Relaxed structures from a DFT study of In on P's site in InP (F-43m)

They can include metastable forms and reference structures, such as a clean host or a free molecule. Learned potentials proposed many of the starting structures, and made any amorphous part.

A periodic cell (In129P127, charge +1, net moment 3 μB), relaxed in r2SCAN:
256
Lattice="-11.8135 11.8135 11.8135 11.8135 -11.8135 11.8135 11.8135 11.8135 -11.8135" pbc="T T T"
P 13.289 7.382 -7.384
P 10.318 10.318 -7.391
In 8.848 8.849 -5.905
In 14.762 8.852 -5.902
In 11.774 11.775 -5.894
In 8.851 14.763 -5.903
P 7.383 4.43 -4.432
P 4.43 7.384 -4.432
P 10.336 7.382 -4.432
P 7.382 10.336 -4.432
P 13.286 10.33 -4.426
P 10.329 13.287 -4.426
In 17.719 2.955 -2.953
In 8.859 5.907 -2.959
In 14.767 5.905 -2.953
In 5.907 8.86 -2.959
In 5.905 14.768 -2.953
In 2.954 17.719 -2.953
In 11.808 8.852 -2.948
In 8.852 11.809 -2.948
P 13.291 1.479 -1.477
P 19.194 1.478 -1.476
P 4.43 4.43 -1.489
P 10.355 4.438 -1.495
P 16.243 4.43 -1.477
P 7.386 7.386 -1.481
P 13.292 7.382 -1.476
P 10.335 10.336 -1.476
P 4.437 10.356 -1.495
P 1.479 13.291 -1.477
P 7.382 13.293 -1.476
P 4.429 16.244 -1.476
P 1.477 19.195 -1.476
In -0.001 0 0
In 17.721 0.012 0.012
In 8.898 2.941 -0.039
In 2.955 2.956 -0.022
In 14.768 2.954 0
In 20.668 2.953 0
In 5.904 5.904 -0.022
In 11.818 5.907 0
In 17.718 5.905 0
In 14.765 8.848 0.012
In 2.94 8.899 -0.038
In 8.86 8.86 0
In 5.907 11.819 0
In 11.808 11.809 0.008
In 2.954 14.768 0
In 8.848 14.765 0.012
In 0.011 17.722 0.012
In 5.905 17.719 0
In 2.953 20.668 0
P 4.417 1.433 1.433
P 1.432 4.418 1.433
P 7.427 4.442 1.433
P 4.442 7.428 1.433
P 13.291 -1.477 1.479
P 19.194 -1.476 1.478
P 10.343 1.473 1.473
P 16.24 1.482 1.483
P 22.146 1.474 1.474
P 13.291 4.43 1.476
P 19.195 4.43 1.476
P 10.341 7.386 1.474
P 16.246 7.378 1.483
P 1.472 10.344 1.473
P 7.386 10.341 1.474
P -1.478 13.291 1.479
P 4.43 13.292 1.477
P 1.482 16.241 1.483
P 7.377 16.246 1.483
P -1.477 19.195 1.478
P 4.429 19.195 1.477
P 1.473 22.146 1.474
In 6.064 2.795 2.796
In 2.795 6.065 2.795
In 8.898 -0.039 2.941
In 11.821 2.949 2.949
In -0.039 8.899 2.941
In 2.949 11.822 2.949
In 17.719 -2.953 2.955
In 2.955 -0.022 2.956
In 14.768 0 2.955
In 20.668 0 2.953
In -0.023 2.956 2.956
In 17.719 2.956 2.956
In 8.882 5.904 2.956
In 14.767 5.904 2.956
In 5.904 8.882 2.956
In 11.819 8.86 2.953
In 8.86 11.819 2.953
In -0.001 14.768 2.955
In 5.904 14.767 2.956
In -2.953 17.719 2.955
In 2.955 17.72 2.956
In 0 20.668 2.953
P 7.383 -4.432 4.431
P 4.429 -1.489 4.43
P 10.355 -1.495 4.438
P 16.243 -1.477 4.43
P 1.432 1.433 4.418
P 7.427 1.433 4.443
P 13.291 1.476 4.431
P 19.195 1.476 4.43
P -1.489 4.43 4.43
In 4.43 4.43 4.43
P 10.348 4.43 4.43
P 16.243 4.43 4.43
P -4.432 7.384 4.43
P 1.432 7.428 4.443
P 7.427 7.428 4.418
P 13.291 7.384 4.43
P 4.43 10.349 4.43
P -1.496 10.355 4.438
P 10.355 10.356 4.422
P 1.476 13.292 4.431
P 7.383 13.292 4.43
P -1.477 16.243 4.43
P 4.429 16.244 4.43
In 11.812 -5.908 5.906
In 8.859 -2.959 5.907
In 14.768 -2.953 5.906
In 5.904 -0.022 5.905
In 11.818 0 5.907
In 17.718 0 5.906
In 8.882 2.956 5.905
In 14.767 2.956 5.905
In -0.023 5.904 5.905
In 11.822 5.911 5.911
In 17.719 5.904 5.904
In -2.96 8.86 5.907
In 2.955 8.882 5.905
In 8.898 8.899 5.919
In 0 11.819 5.907
In 5.91 11.822 5.911
In -2.954 14.768 5.905
In 2.955 14.767 5.904
In -0.001 17.719 5.906
In 5.904 17.72 5.905
In 2.795 2.796 6.065
In 6.064 6.065 6.065
P 13.289 -7.384 7.382
P 4.43 -4.432 7.384
P 10.336 -4.432 7.383
P 7.386 -1.481 7.387
P 13.292 -1.476 7.383
P 4.442 1.433 7.428
P 10.341 1.474 7.387
P 16.246 1.483 7.378
P -4.432 4.431 7.384
P 1.432 4.443 7.428
P 7.427 4.418 7.428
P 13.291 4.43 7.384
P -1.482 7.386 7.386
P 4.417 7.428 7.428
P 10.344 7.387 7.387
P 16.241 7.378 7.378
P -4.433 10.336 7.382
P 1.473 10.341 7.387
P 7.387 10.344 7.387
P -1.477 13.292 7.382
P 4.429 13.292 7.384
P 1.482 16.246 7.378
P 7.377 16.241 7.378
In 8.848 -5.905 8.849
In 14.765 0.012 8.849
In -5.906 8.848 8.848
In 0.011 14.765 8.849
In 14.762 -5.903 8.852
In 5.906 -2.959 8.86
In 11.808 -2.948 8.853
In 2.94 -0.039 8.899
In 8.86 0 8.861
In -0.039 2.941 8.899
In 5.904 2.956 8.883
In 11.819 2.953 8.86
In -2.96 5.907 8.86
In 2.955 5.905 8.883
In 8.898 5.919 8.899
In -0.001 8.86 8.861
In 5.919 8.899 8.899
In 11.821 8.865 8.865
In -2.949 11.808 8.852
In 2.953 11.819 8.86
In 8.865 11.821 8.865
In -5.903 14.763 8.852
P 10.318 -7.391 10.318
P 7.382 -4.433 10.336
P 13.286 -4.426 10.33
P 10.335 -1.476 10.336
P 1.472 1.473 10.344
P 7.386 1.474 10.342
P 4.43 4.43 10.349
P -4.433 7.382 10.336
P 1.473 7.386 10.342
P 7.387 7.387 10.345
P -7.392 10.318 10.318
P -1.476 10.336 10.336
P 10.337 10.338 10.338
P -4.427 13.286 10.33
P 4.437 -1.496 10.356
P -1.496 4.438 10.356
P 10.355 4.422 10.356
P 4.422 10.356 10.356
In 11.774 -5.894 11.775
In 8.852 -2.948 11.809
In 5.906 0 11.819
In 11.808 0.008 11.809
In 2.949 2.949 11.822
In 8.859 2.953 11.819
In -0.001 5.907 11.819
In 5.91 5.911 11.823
In -2.949 8.852 11.809
In 2.953 8.86 11.819
In 8.865 8.865 11.822
In -5.895 11.775 11.775
In 0.007 11.808 11.809
P 10.329 -4.426 13.287
P 1.478 -1.477 13.291
P 7.382 -1.476 13.293
P -1.478 1.479 13.291
P 4.43 1.476 13.292
P 1.476 4.431 13.292
P 7.383 4.43 13.292
P -1.477 7.382 13.293
P 4.429 7.384 13.292
P -4.427 10.33 13.287
In 8.851 -5.903 14.763
In 5.905 -2.953 14.768
In 2.954 -0.001 14.769
In 8.848 0.012 14.765
In -0.001 2.955 14.769
In 5.904 2.956 14.768
In -2.954 5.905 14.768
In 2.955 5.905 14.768
In 0.011 8.849 14.766
In -5.903 8.852 14.763
P 4.429 -1.477 16.244
P 1.482 1.483 16.241
P 7.377 1.482 16.246
P -1.477 4.43 16.244
P 4.43 4.43 16.244
P 1.482 7.378 16.246
P 7.377 7.378 16.241
In 2.954 -2.953 17.719
In 0.011 0.012 17.722
In 5.905 -0.001 17.719
In -2.953 2.955 17.719
In 2.955 2.956 17.72
In 5.904 5.904 17.72
P 1.477 -1.476 19.195
P -1.477 1.478 19.195
P 4.429 1.476 19.195
In 2.953 0 20.668
In 0 2.953 20.668
P 1.473 1.474 22.146

A periodic cell (In129P127, charge -1, net moment 1 μB), relaxed in r2SCAN:
256
Lattice="-11.8135 11.8135 11.8135 11.8135 -11.8135 11.8135 11.8135 11.8135 -11.8135" pbc="T T T"
In 8.865 11.817 -8.851
In 11.845 8.864 -8.829
P 7.388 7.385 -7.383
P 13.311 7.378 -7.363
P 10.347 10.343 -7.376
P 7.378 13.29 -7.38
In 11.82 5.9 -5.901
In 17.711 5.897 -5.898
In 8.866 8.861 -5.907
In 8.855 14.766 -5.909
P 7.377 4.438 -4.428
P 4.43 7.383 -4.43
P 10.343 7.383 -4.43
P 7.377 10.328 -4.432
P 4.43 13.29 -4.43
P 10.316 13.277 -4.432
In 5.903 2.956 -2.953
In 2.954 5.911 -2.951
In 8.866 5.905 -2.953
In 14.776 5.897 -2.963
In 5.906 8.855 -2.951
In 11.82 8.866 -2.959
In 2.957 11.809 -2.953
In 8.85 11.804 -2.956
In 5.907 14.77 -2.957
P 19.203 1.47 -1.471
P 4.43 4.434 -1.476
P 10.347 4.423 -1.485
P 16.244 4.417 -1.482
P 7.388 7.381 -1.478
P 13.311 7.388 -1.498
P 4.43 10.332 -1.476
P 10.34 10.339 -1.483
P 1.482 13.29 -1.48
P 7.38 13.29 -1.482
P 4.432 16.251 -1.483
P 1.478 19.199 -1.472
In 0.009 0.004 0.005
In 17.718 0.013 0.024
In 8.865 2.948 -0.009
In 14.767 2.936 -0.008
In 2.952 2.953 -0.005
In 20.674 2.951 0
In 5.911 5.908 0.004
In 11.845 5.902 -0.032
In 17.715 5.9 -0.007
In 2.949 8.858 0.004
In 8.865 8.862 -0.006
In 5.908 11.813 -0.006
In 2.955 14.776 -0.01
In 8.851 14.762 0.004
In 0.006 17.717 0.005
P 10.387 7.39 1.427
P 1.485 -1.471 1.487
P 7.378 -1.475 1.48
P 13.287 -1.474 1.488
P 19.208 -1.472 1.489
P -1.474 1.478 1.48
P 4.428 1.464 1.456
P 10.34 1.475 1.473
P 16.242 1.488 1.497
P 1.473 4.426 1.465
P 7.394 4.424 1.464
P 13.298 4.423 1.466
P 19.191 4.427 1.473
P 4.43 7.383 1.475
P 1.465 10.342 1.464
P 7.387 10.34 1.465
P 4.432 13.303 1.455
P 10.334 13.288 1.479
P 1.482 16.241 1.479
P 7.375 16.237 1.487
P -1.427 19.189 1.526
In 5.904 2.94 2.929
In 11.823 2.948 2.948
In 8.927 5.9 2.886
In 14.767 5.905 2.947
In -0.067 8.866 2.886
In 11.82 8.862 2.948
In 2.955 11.828 2.927
In 11.808 -2.951 2.959
In 5.901 -2.948 2.96
In 2.954 0.016 2.961
In 8.86 0.001 2.953
In 14.765 0 2.958
In 0.001 2.958 2.955
In 17.718 2.961 2.962
In 2.954 5.899 2.951
In 5.906 8.868 2.95
In 8.859 11.808 2.954
In 0 14.765 2.953
In 5.906 14.75 2.961
In -2.948 17.717 2.959
In 2.959 17.713 2.96
P 1.368 7.361 4.321
P 7.493 7.405 4.32
P 13.286 -4.433 4.431
P 4.43 -1.465 4.435
P 10.334 -1.475 4.436
P 16.244 -1.482 4.429
P 1.487 1.499 4.44
P 7.389 1.482 4.424
P 13.294 1.476 4.435
P -1.488 4.426 4.427
P 4.456 4.421 4.399
P 10.349 4.424 4.419
P 16.242 4.437 4.436
P 13.291 7.381 4.425
P -1.489 10.342 4.419
P 4.404 10.348 4.396
P 10.349 10.34 4.426
P -4.434 13.29 4.435
P 1.47 13.284 4.423
P 7.373 13.267 4.44
P -1.474 16.241 4.436
P 4.43 16.231 4.435
P 7.362 -4.425 4.451
In 6.035 5.932 5.781
In 2.828 8.836 5.779
In 17.719 -5.902 5.904
In 14.768 -2.959 5.904
In 2.962 -2.944 5.915
In 8.854 -2.948 5.912
In 0.007 0.016 5.907
In 5.907 0.02 5.907
In 11.823 -0.01 5.909
In 17.717 -0.004 5.906
In 8.885 2.938 5.909
In 2.964 2.999 5.918
In 14.766 2.956 5.91
In -5.905 5.911 5.907
In -0.002 5.898 5.907
In 11.81 5.908 5.903
In -2.95 8.858 5.903
In 8.863 8.868 5.907
In 14.765 8.855 5.907
In -5.906 11.809 5.91
In -0.025 11.827 5.909
In 5.895 11.768 5.917
In 2.953 14.746 5.906
In -2.963 14.775 5.909
In 8.853 14.75 5.907
P 13.296 -7.376 7.381
P 4.43 -4.431 7.383
P 10.331 -4.431 7.383
P 1.481 -1.465 7.383
P 7.378 -1.465 7.383
P 13.296 -1.485 7.385
P 4.43 1.495 7.383
P 10.358 1.463 7.385
P -4.43 4.434 7.383
P 1.444 4.42 7.41
P 7.417 4.419 7.358
P 13.29 4.434 7.383
P -7.383 7.383 7.383
P -1.478 7.383 7.383
In 4.428 7.383 7.383
P 10.339 7.383 7.383
P -4.43 10.332 7.383
P 1.443 10.347 7.357
P 7.416 10.347 7.408
P 13.29 10.332 7.384
P -7.384 13.29 7.383
P -1.498 13.303 7.385
P 4.43 13.271 7.383
P 1.482 16.231 7.383
P 7.378 16.231 7.384
In 5.895 2.998 8.85
In 2.964 11.767 8.848
In 11.823 -8.852 8.858
In 8.854 -5.914 8.854
In 11.807 -2.953 8.86
In 5.898 -2.944 8.851
In 2.953 0.02 8.86
In 8.853 0.016 8.859
In -0.025 2.939 8.857
In 11.819 2.953 8.861
In -2.95 5.908 8.864
In 8.863 5.898 8.859
In 14.765 5.911 8.859
In -5.905 8.855 8.859
In -0.002 8.867 8.859
In 11.81 8.858 8.864
In -2.959 11.813 8.861
In 8.885 11.827 8.857
In 0.007 14.75 8.859
In 5.907 14.746 8.86
In 2.829 5.931 8.987
In 6.035 8.834 8.985
P 10.334 -7.386 10.331
P 7.363 -4.436 10.316
P 13.286 -4.429 10.335
P 4.43 -1.465 10.332
P 10.326 -1.471 10.328
P 1.47 1.482 10.343
P 7.373 1.499 10.327
P -1.489 4.424 10.348
P 10.349 4.426 10.34
P -4.431 7.381 10.341
P -7.386 10.328 10.331
P -1.488 10.34 10.34
P 10.349 10.342 10.348
P -10.333 13.29 10.331
P -4.435 13.29 10.333
P 1.487 13.266 10.326
P 4.404 4.418 10.371
P 1.367 7.404 10.446
P 7.492 7.36 10.446
P 4.456 10.345 10.368
In 11.808 -5.91 11.808
In 2.959 -2.948 11.807
In 8.828 -2.949 11.782
In 0 0.001 11.814
In 5.906 0.016 11.806
In 11.809 0.004 11.804
In 2.956 2.938 11.839
In 8.859 2.958 11.812
In -5.907 5.905 11.819
In 5.906 5.898 11.816
In -8.86 8.861 11.82
In -2.959 8.862 11.819
In 2.953 8.867 11.816
In -5.909 11.804 11.804
In 0.001 11.808 11.812
In -0.067 5.9 11.881
In 8.927 8.866 11.88
P 10.287 -4.438 13.24
P 4.43 -4.431 13.284
P 1.482 -1.475 13.287
P 7.375 -1.471 13.279
P 4.432 1.463 13.311
P 10.334 1.478 13.287
P 1.465 4.424 13.302
P 7.387 4.426 13.302
P -7.384 7.383 13.296
P -1.527 7.39 13.34
P 4.43 7.383 13.292
In 8.854 -5.91 14.761
In 5.907 -2.953 14.761
In 2.955 -0.01 14.777
In 8.851 0.004 14.762
In -0.005 2.948 14.776
In 5.908 2.952 14.772
In -2.985 5.902 14.798
In 2.949 5.908 14.763
In 5.911 8.858 14.763
P 7.382 -4.429 16.239
P 4.432 -1.486 16.25
P 1.482 1.476 16.247
P 4.43 4.434 16.243
P -1.487 4.423 16.252
In 0.005 0 17.719
In 2.957 2.956 17.719
In -0.006 5.905 17.72
P -1.456 1.489 19.195
In 2.953 -0.004 20.67
